Simulation summary

crystal, symmetry, system, method, remark, result
ZnCu2Sr2O2S2 (100), "I4/mmm, No. 139", thickness t = 6.0 Å, HSE06, -, ionisation energy 4.46 eV
Al4Ta2Zr (101), "I4/mmm, No. 139", thickness t = 12.6 Å, r²SCAN, -, ⟨dNN⟩ 2.678 Å; vertical distance between the film's topmost and bottommost nuclei 10.90 Å; shortest interatomic distance 2.617 Å
PdBr3, "C2/m, No. 12", "isolated sheet, 2 monolayers", HSE06+D3(BJ), "doubtful: the cells may differ in a second way, such as a distortion that only some of them made, so their differences needn't come from the stated change", density of electronic states g(E) within roughly 0.2 eV on either side of the Fermi level 0.556 states/eV per atom
Mo3RuCo2Si3, P3m1, "(11-20) surface, 3.9 Å film", r²SCAN+rVV10, -, density of electronic states g(E) within roughly 0.2 eV on either side of the Fermi level 0.880 states/eV per atom